We ran r²SCAN on Cu at the Σ3 (112) symmetric tilt boundary with a [1$\bar{1}$0] tilt axis in fcc iridium (areal solute density 1.38 atoms/nm²) (remark: this method missed its lab check) and found that its segregation energy at the most favorable segregation site, referenced to the lowest-energy bulk Ir site (negative means segregation is favorable) is -0.22 eV.